Relaxed structures from a DFT study of Ga on Al's site at the Sb core of the 90° Shockley partial in AlSb (F-43m)

They can include metastable forms and reference structures, such as a clean host or a free molecule. Learned potentials proposed many of the starting structures, and made any amorphous part.

The defect in the dipole's cell (Al287GaSb288, charge -3, net moment 1 μB), relaxed in r2SCAN:
576
Lattice="21.3824 -21.4636 0.0156 23.9224 21.4636 -0.0279 0 0 17.4789" pbc="T T T"
Sb 22.237 -18.345 0.023
Al 24.733 -17.438 0.024
Sb 17.037 -14.788 0.014
Sb 24.627 -14.76 0.015
Al 19.565 -13.879 0.017
Al 27.113 -13.816 0.008
Sb 11.95 -11.21 0.02
Sb 19.549 -11.193 0.014
Sb 27.086 -11.153 0.005
Al 22.078 -10.293 0.011
Sb 22.124 -7.614 0.013
Al 9.375 -6.675 0.021
Al 17.091 -6.708 0.006
Al 24.649 -6.705 0.008
Al 32.131 -6.748 0.007
Sb 32.2 -4.092 0.008
Sb 39.479 -4.128 0.034
Sb 9.283 -3.993 0.025
Sb 17.226 -4.028 0.002
Sb 24.779 -4.03 0.011
Al 4.181 -3.122 0.019
Al 19.795 -3.14 0.008
Al 27.308 -3.114 0.004
Sb 20.162 -0.478 0.004
Sb 41.585 -0.483 -0.003
Sb 27.612 -0.445 0.01
Al 1.25 0.448 0.038
Al 22.692 0.447 -0.001
Sb 38.522 3.009 0
Sb 23.018 3.114 0.005
Sb 30.61 3.116 0.011
Sb 15.63 3.259 -0.003
Al 33.226 3.935 0.04
Al 25.557 4.027 0.009
Al 41.037 3.984 -0.01
Al 18.124 4.074 0.006
Sb 33.291 6.646 0.022
Sb 18.201 6.728 0.004
Sb 25.683 6.706 0.004
Al 35.849 7.528 -0.002
Al 20.702 7.609 0
Al 28.221 7.598 0.01
Sb 20.728 10.274 0.001
Sb 28.262 10.282 0.003
Al 15.722 11.118 0.011
Al 23.231 11.182 -0.004
Al 30.797 11.174 0.011
Sb 15.699 13.766 0.035
Sb 23.193 13.855 -0.008
Sb 30.773 13.861 -0.002
Al 18.182 14.686 0.007
Al 25.701 14.757 -0.008
Sb 25.593 17.431 -0.014
Al 20.541 18.314 -0.006
Al 34.7 -3.217 0.057
Sb 35.114 -0.602 0.088
Sb 3.801 -0.454 0.104
Al 39.002 0.331 0.066
Al 8.666 0.432 0.068
Al 15.093 0.67 0.327
Al 12.73 0.663 1.411
Sb 13.326 -3.901 2.025
Al 13.263 -6.61 2.121
Sb 31.353 -0.478 2.137
Sb 11.932 3.172 2.063
Al 7.061 4.082 2.147
Al 9.472 7.647 2.122
Sb 18.459 -18.345 2.194
Al 20.968 -17.438 2.203
Sb 20.858 -14.76 2.198
Sb 28.363 -14.719 2.174
Al 15.734 -13.916 2.202
Al 23.37 -13.863 2.197
Sb 15.743 -11.205 2.193
Sb 23.339 -11.186 2.193
Sb 30.831 -11.166 2.166
Al 10.694 -10.252 2.208
Al 18.282 -10.295 2.202
Al 25.849 -10.274 2.193
Al 33.351 -10.333 2.177
Sb 33.346 -7.69 2.177
Sb 18.331 -7.604 2.208
Sb 25.886 -7.602 2.191
Sb 10.71 -7.532 2.201
Al 35.838 -6.801 2.233
Al 20.875 -6.713 2.201
Al 28.402 -6.707 2.182
Sb 5.502 -3.994 2.212
Sb 21.011 -4.033 2.21
Sb 28.511 -4.036 2.182
Al 15.971 -3.078 2.167
Al 23.558 -3.122 2.199
Al 31.029 -3.144 2.18
Al 38.27 -3.147 2.208
Al 8.026 -3.042 2.249
Sb 37.735 -0.554 2.207
Sb 23.863 -0.452 2.213
Al 19.042 0.431 2.226
Al 26.409 0.468 2.196
Al 42.812 0.45 2.161
Sb 34.524 2.989 2.223
Sb 4.603 3.117 2.191
Sb 19.29 3.105 2.192
Sb 26.804 3.131 2.199
Al 37.162 3.841 2.185
Al 21.8 4.016 2.195
Al 29.384 4.01 2.212
Al 14.378 4.151 2.152
Sb 37.123 6.578 2.18
Sb 21.924 6.692 2.187
Sb 29.487 6.7 2.198
Sb 14.446 6.792 2.183
Al 16.962 7.603 2.188
Al 24.438 7.607 2.189
Al 32.051 7.559 2.22
Sb 16.975 10.255 2.194
Sb 24.483 10.286 2.184
Sb 32.085 10.27 2.197
Al 19.474 11.152 2.187
Al 27.004 11.193 2.186
Sb 19.44 13.812 2.188
Sb 26.983 13.875 2.181
Al 21.925 14.739 2.178
Al 29.507 14.786 2.185
Sb 21.817 17.407 2.17
Al 24.299 18.324 2.169
Sb 23.958 20.996 2.177
Sb 35.826 -4.159 2.273
Sb 16.546 -0.456 2.262
Al 33.954 0.326 2.297
Al 5.116 0.462 2.263
Sb 7.717 -0.366 2.42
Sb 12.77 -0.409 3.942
Al 39.11 0.417 4.237
Sb 14.506 -7.533 4.344
Al 12.167 -3.008 4.269
Al 30.181 0.417 4.331
Sb 15.543 3.108 4.317
Al 10.731 4.126 4.272
Sb 10.717 6.783 4.296
Sb 22.241 -18.339 4.39
Al 24.741 -17.436 4.392
Sb 17.066 -14.766 4.381
Sb 24.623 -14.762 4.382
Al 19.59 -13.868 4.384
Al 27.122 -13.859 4.375
Sb 11.957 -11.203 4.388
Sb 19.565 -11.186 4.381
Sb 27.079 -11.192 4.374
Al 22.09 -10.29 4.38
Al 29.584 -10.309 4.358
Al 14.482 -10.248 4.368
Sb 29.586 -7.657 4.367
Sb 22.137 -7.612 4.379
Al 32.106 -6.849 4.361
Al 17.07 -6.67 4.391
Al 24.659 -6.7 4.376
Al 9.457 -6.551 4.391
Sb 32.117 -4.219 4.351
Sb 39.5 -4.097 4.375
Sb 17.169 -3.98 4.403
Sb 24.794 -4.027 4.376
Sb 9.488 -3.816 4.399
Al 4.154 -3.129 4.386
Al 19.761 -3.119 4.393
Al 27.322 -3.118 4.369
Sb 3.791 -0.458 4.385
Sb 27.633 -0.452 4.367
Sb 41.658 -0.465 4.359
Al 15.269 0.42 4.419
Al 22.679 0.449 4.427
Al 1.26 0.458 4.371
Sb 23.026 3.117 4.383
Sb 30.664 3.079 4.39
Sb 38.575 3.077 4.359
Sb 8.237 3.26 4.366
Al 33.307 3.877 4.432
Al 18.048 3.996 4.366
Al 25.564 4.034 4.381
Al 41.09 4.013 4.353
Sb 33.321 6.605 4.409
Sb 18.167 6.668 4.368
Sb 25.694 6.717 4.373
Al 35.867 7.539 4.366
Al 20.673 7.573 4.369
Al 28.232 7.621 4.374
Al 13.213 7.654 4.364
Sb 20.715 10.243 4.366
Sb 13.209 10.3 4.366
Sb 28.288 10.312 4.369
Al 15.728 11.131 4.375
Al 23.216 11.167 4.367
Al 30.827 11.225 4.37
Sb 15.713 13.778 4.385
Sb 23.185 13.841 4.362
Sb 30.84 13.932 4.363
Al 18.193 14.708 4.37
Al 25.689 14.748 4.363
Sb 25.576 17.422 4.357
Al 20.571 18.325 4.357
Al 34.575 -3.3 4.463
Sb 20.128 -0.456 4.474
Al 8.828 0.671 4.704
Sb 34.174 -0.672 4.831
Al 11.186 0.657 5.788
Sb 31.525 -0.612 6.38
Sb 11.906 3.173 6.439
Sb 30.833 -11.171 6.542
Sb 13.314 -3.899 6.544
Al 31.012 -3.219 6.528
Al 38.254 -3.178 6.54
Sb 38.032 -0.495 6.459
Al 42.86 0.463 6.539
Al 14.399 4.044 6.515
Al 29.391 4.017 6.549
Sb 14.43 6.712 6.533
Al 9.478 7.634 6.498
Al 16.94 7.576 6.548
Al 19.47 11.135 6.547
Al 26.997 11.182 6.55
Sb 19.448 13.796 6.538
Sb 26.971 13.86 6.546
Al 21.931 14.74 6.548
Al 29.492 14.764 6.541
Sb 21.831 17.412 6.541
Al 24.314 18.334 6.548
Sb 18.462 -18.339 6.579
Al 20.975 -17.439 6.582
Sb 20.86 -14.759 6.575
Sb 28.358 -14.713 6.577
Al 15.788 -13.862 6.565
Al 23.373 -13.865 6.572
Sb 15.767 -11.167 6.55
Sb 23.338 -11.188 6.568
Al 10.696 -10.251 6.571
Al 18.305 -10.281 6.565
Al 25.847 -10.28 6.558
Al 33.344 -10.308 6.567
Sb 33.342 -7.662 6.57
Sb 18.352 -7.598 6.559
Sb 25.88 -7.61 6.562
Sb 10.709 -7.534 6.573
Al 35.857 -6.831 6.588
Al 20.894 -6.71 6.564
Al 28.396 -6.727 6.555
Al 13.259 -6.609 6.55
Sb 35.83 -4.188 6.615
Sb 28.492 -4.063 6.558
Sb 5.474 -4.025 6.562
Sb 21.034 -4.035 6.561
Al 7.987 -3.065 6.565
Al 23.582 -3.122 6.565
Al 15.926 -3.045 6.61
Sb 23.943 -0.459 6.579
Al 18.816 0.441 6.64
Al 4.897 0.451 6.616
Al 26.479 0.467 6.568
Sb 34.742 3.046 6.627
Sb 4.591 3.128 6.569
Sb 19.257 3.099 6.56
Sb 26.818 3.136 6.56
Al 21.78 4.006 6.558
Al 37.283 3.98 6.563
Al 7.06 4.09 6.578
Sb 21.913 6.684 6.555
Sb 29.49 6.706 6.555
Sb 37.186 6.677 6.554
Al 24.43 7.599 6.553
Al 32.048 7.579 6.563
Sb 16.968 10.234 6.552
Sb 24.477 10.278 6.551
Sb 32.083 10.284 6.554
Sb 24.023 21.013 6.559
Sb 7.386 -0.444 6.66
Sb 16.207 -0.372 6.782
Al 35.543 0.447 6.803
Sb 11.153 -0.433 8.3
Al 11.798 -3.033 8.631
Al 30.386 0.43 8.65
Al 10.742 4.11 8.638
Al 27.116 -13.812 8.75
Sb 27.091 -11.149 8.746
Al 14.495 -10.276 8.741
Al 29.604 -10.269 8.728
Sb 14.541 -7.579 8.713
Sb 29.631 -7.605 8.741
Al 17.096 -6.701 8.748
Sb 32.205 -4.071 8.75
Sb 39.501 -4.134 8.7
Sb 17.23 -4.023 8.743
Al 19.799 -3.135 8.75
Al 27.341 -3.104 8.745
Sb 20.168 -0.473 8.746
Sb 41.681 -0.474 8.725
Sb 27.77 -0.445 8.706
Al 22.701 0.448 8.74
Al 39.155 0.412 8.663
Sb 8.299 3.124 8.731
Sb 23.018 3.117 8.742
Sb 30.691 3.105 8.709
Sb 15.626 3.259 8.736
Al 25.557 4.03 8.737
Al 41.092 4.015 8.748
Al 18.119 4.077 8.744
Sb 33.321 6.642 8.739
Sb 18.197 6.73 8.739
Sb 25.682 6.709 8.739
Sb 10.708 6.764 8.682
Al 13.214 7.617 8.717
Al 20.699 7.61 8.739
Al 28.219 7.601 8.736
Al 35.869 7.555 8.739
Sb 13.209 10.268 8.726
Sb 20.728 10.273 8.736
Sb 28.262 10.285 8.736
Al 15.727 11.106 8.738
Al 23.23 11.183 8.736
Al 30.796 11.18 8.737
Sb 23.196 13.855 8.735
Sb 30.772 13.865 8.732
Al 18.196 14.673 8.715
Al 25.704 14.759 8.735
Sb 25.598 17.433 8.734
Al 20.565 18.31 8.723
Sb 22.239 -18.34 8.775
Al 24.735 -17.435 8.77
Sb 17.061 -14.761 8.76
Sb 24.629 -14.756 8.76
Al 19.587 -13.863 8.762
Sb 11.957 -11.19 8.762
Sb 19.562 -11.178 8.757
Al 22.09 -10.283 8.754
Sb 22.136 -7.603 8.756
Al 9.375 -6.673 8.761
Al 24.663 -6.696 8.751
Al 32.146 -6.737 8.755
Sb 9.282 -3.992 8.765
Sb 24.805 -4.019 8.754
Al 4.185 -3.12 8.765
Al 8.663 0.433 8.81
Al 1.268 0.455 8.808
Sb 38.574 3.065 8.759
Al 33.309 3.928 8.762
Sb 15.712 13.752 8.75
Al 34.737 -3.287 8.854
Sb 3.813 -0.452 8.859
Al 15.088 0.671 9.068
Sb 35.256 -0.674 9.228
Al 12.727 0.662 10.152
Sb 37.872 -0.679 10.716
Sb 13.325 -3.899 10.765
Sb 11.931 3.171 10.803
Sb 20.858 -14.758 10.948
Sb 28.362 -14.717 10.917
Al 15.737 -13.912 10.946
Al 23.372 -13.859 10.942
Sb 15.745 -11.202 10.936
Sb 23.344 -11.182 10.937
Sb 30.826 -11.165 10.911
Al 18.284 -10.293 10.944
Al 25.855 -10.266 10.936
Al 33.342 -10.329 10.927
Sb 33.335 -7.683 10.937
Sb 18.335 -7.601 10.949
Sb 25.899 -7.594 10.934
Sb 10.711 -7.529 10.942
Al 20.88 -6.71 10.941
Al 28.416 -6.694 10.927
Al 13.264 -6.608 10.863
Sb 21.022 -4.029 10.948
Sb 28.538 -4.021 10.931
Al 38.274 -3.314 10.9
Al 15.971 -3.076 10.907
Al 23.572 -3.117 10.935
Al 31.064 -3.135 10.949
Sb 31.416 -0.469 10.927
Sb 23.914 -0.45 10.93
Al 26.484 0.458 10.887
Al 42.792 0.451 10.944
Sb 4.604 3.117 10.936
Sb 19.289 3.11 10.929
Sb 26.817 3.128 10.911
Al 37.153 3.854 10.939
Al 21.799 4.021 10.931
Al 29.394 4.003 10.901
Al 7.061 4.083 10.89
Al 14.377 4.149 10.892
Sb 37.125 6.588 10.922
Sb 21.922 6.696 10.926
Sb 29.492 6.696 10.911
Sb 14.446 6.79 10.922
Al 9.47 7.647 10.866
Al 16.962 7.6 10.926
Al 24.438 7.608 10.926
Al 32.047 7.577 10.924
Sb 16.977 10.25 10.927
Sb 24.482 10.287 10.924
Sb 32.083 10.283 10.919
Al 19.474 11.15 10.92
Al 27.004 11.191 10.923
Sb 19.439 13.81 10.914
Sb 26.982 13.873 10.923
Al 21.925 14.737 10.918
Al 29.507 14.784 10.925
Sb 21.813 17.407 10.914
Al 24.295 18.326 10.914
Sb 23.943 20.997 10.935
Sb 18.46 -18.344 10.962
Al 20.971 -17.435 10.96
Al 10.696 -10.248 10.951
Al 35.856 -6.897 10.972
Sb 35.835 -4.277 11.033
Sb 5.502 -3.996 10.957
Al 8.026 -3.043 10.991
Sb 16.544 -0.455 10.999
Al 19.039 0.435 10.962
Al 5.119 0.462 11.017
Sb 34.505 3.052 10.998
Sb 7.719 -0.367 11.165
Al 33.939 0.416 11.232
Sb 12.77 -0.409 12.681
Al 12.168 -3.008 13.01
Al 10.732 4.123 13.013
Sb 10.716 6.778 13.035
Sb 22.247 -18.339 13.139
Al 24.745 -17.43 13.136
Sb 17.032 -14.805 13.128
Sb 24.629 -14.755 13.125
Al 19.562 -13.89 13.13
Al 27.128 -13.845 13.117
Sb 11.955 -11.209 13.13
Sb 19.553 -11.204 13.123
Sb 27.093 -11.174 13.116
Al 14.478 -10.253 13.112
Al 22.081 -10.298 13.121
Al 29.598 -10.275 13.101
Sb 22.135 -7.618 13.119
Sb 29.621 -7.612 13.113
Sb 14.506 -7.537 13.085
Al 32.136 -6.752 13.121
Al 17.068 -6.673 13.131
Al 24.659 -6.699 13.116
Al 9.456 -6.552 13.133
Sb 32.204 -4.095 13.132
Sb 39.495 -4.134 13.117
Sb 17.169 -3.982 13.14
Sb 24.801 -4.025 13.114
Sb 9.488 -3.818 13.139
Al 4.149 -3.133 13.129
Al 19.761 -3.119 13.127
Al 27.332 -3.11 13.114
Sb 3.779 -0.462 13.131
Sb 41.497 -0.48 13.07
Sb 27.645 -0.442 13.099
Al 38.855 0.326 13.079
Al 22.694 0.447 13.138
Al 1.244 0.453 13.128
Al 30.184 0.47 13.09
Sb 38.495 3.01 13.117
Sb 15.546 3.108 13.056
Sb 23.032 3.116 13.112
Sb 30.618 3.128 13.113
Sb 8.239 3.257 13.106
Al 18.05 4 13.106
Al 25.572 4.028 13.103
Al 41.031 3.966 13.11
Sb 18.167 6.672 13.11
Sb 25.698 6.712 13.104
Sb 33.289 6.676 13.13
Al 35.855 7.531 13.115
Al 13.212 7.647 13.103
Al 20.673 7.579 13.11
Al 28.237 7.612 13.1
Sb 13.207 10.291 13.106
Sb 20.71 10.251 13.108
Sb 28.289 10.304 13.102
Al 15.733 11.099 13.121
Al 23.214 11.167 13.108
Al 30.827 11.221 13.105
Sb 15.719 13.735 13.141
Sb 23.178 13.841 13.106
Sb 30.841 13.928 13.102
Al 18.192 14.677 13.105
Al 25.685 14.746 13.104
Sb 25.569 17.42 13.102
Al 20.549 18.325 13.093
Al 34.7 -3.208 13.2
Sb 20.138 -0.456 13.2
Al 15.27 0.42 13.157
Al 33.222 3.98 13.171
Sb 35.177 -0.605 13.324
Al 8.833 0.669 13.445
Al 11.19 0.657 14.53
Sb 11.909 3.172 15.179
Al 9.476 7.631 15.236
Sb 18.439 -18.36 15.316
Al 20.955 -17.45 15.318
Sb 20.849 -14.77 15.314
Sb 28.358 -14.714 15.316
Al 15.718 -13.932 15.307
Al 23.365 -13.868 15.31
Sb 15.737 -11.219 15.289
Sb 23.337 -11.189 15.307
Sb 30.829 -11.175 15.28
Al 10.694 -10.254 15.313
Al 18.277 -10.311 15.303
Al 25.847 -10.272 15.296
Al 33.337 -10.315 15.302
Sb 33.335 -7.672 15.307
Sb 18.337 -7.621 15.297
Sb 25.888 -7.599 15.301
Sb 10.709 -7.536 15.313
Al 35.849 -6.859 15.333
Al 20.88 -6.724 15.301
Al 28.404 -6.697 15.296
Al 13.258 -6.611 15.29
Sb 5.474 -4.032 15.301
Sb 21.023 -4.046 15.296
Sb 28.519 -4.027 15.303
Sb 13.315 -3.9 15.283
Al 38.27 -3.247 15.312
Al 7.986 -3.068 15.304
Al 23.57 -3.129 15.297
Al 31.039 -3.132 15.307
Al 15.927 -3.045 15.348
Sb 37.86 -0.632 15.335
Sb 23.919 -0.464 15.305
Sb 31.333 -0.467 15.283
Al 42.747 0.427 15.268
Al 26.446 0.47 15.29
Sb 34.457 2.977 15.337
Sb 4.597 3.126 15.308
Sb 19.263 3.099 15.297
Sb 26.799 3.137 15.299
Al 37.101 3.802 15.312
Al 14.403 4.041 15.254
Al 21.788 4.004 15.293
Al 29.363 4.03 15.302
Al 7.063 4.089 15.317
Sb 37.109 6.553 15.295
Sb 14.433 6.708 15.271
Sb 21.917 6.683 15.293
Sb 29.48 6.716 15.297
Al 16.943 7.574 15.295
Al 24.437 7.593 15.291
Al 32.034 7.594 15.316
Sb 16.968 10.231 15.308
Sb 24.479 10.272 15.289
Sb 32.077 10.294 15.299
Al 19.466 11.142 15.294
Al 27.001 11.173 15.288
Sb 19.434 13.805 15.298
Sb 26.971 13.853 15.284
Al 21.918 14.743 15.289
Al 29.493 14.756 15.282
Sb 21.806 17.416 15.284
Al 24.291 18.334 15.286
Sb 23.948 21.009 15.286
Sb 35.834 -4.238 15.36
Sb 7.388 -0.447 15.398
Ga 33.894 0.299 15.41
Al 4.9 0.449 15.352
Al 18.824 0.441 15.371
Sb 16.212 -0.372 15.518
Sb 11.156 -0.434 17.04
Al 11.799 -3.034 17.369
Al 10.744 4.109 17.377
Sb 10.709 6.762 17.419
Al 14.485 -10.29 17.477
Al 29.598 -10.275 17.464
Sb 14.537 -7.59 17.45
Sb 29.619 -7.613 17.476
Al 30.152 0.459 17.457
Sb 8.302 3.122 17.469
Al 13.216 7.613 17.453
Sb 13.211 10.262 17.457
